Calculated properties

crystal	symmetry	system	theory	volume [Å³/atom]
RuVO4	P21/c	+1% biaxial strain in the (001) plane	PET-OMAD-S (machine-learned potential)	9.2
HfZrCN	R3m	-2% biaxial strain in the (0001) plane	DFT-PBE	12.0